Compound; Space group; Theory; Second-order elastic constant C44 [GPa]; Second-order elastic constant C55 [GPa]; Second-order elastic constant C66 [GPa]
SnGaPt₄Sc₂; #38; DFT-r2SCAN; 60.1; 70.7; 49.7